First-principles data

We ran r²SCAN on Ba<sub>4</sub>AgSb<sub>3</sub>O<sub>12</sub> [Im-3m, cubic] and found that its Sb 5p electron count per atom (filled states) is 1.1, its Sb 5p-band center vs. VBM (occupied states) is -5.65 eV, its O 2p electron count per atom (filled states) is 5.2 and its O 2p-band center vs. VBM (occupied states) is -3.14 eV.
When MgPd<sub>4</sub>P<sub>2</sub> (magnesium palladium phosphide) [Cmmm, orthorhombic] is calculated with r²SCAN, the mean atomic volume is 15.5 Å³/atom.